CCr₂ScSi₂Y in Cm by r²SCAN => V/N 16 A^3/atom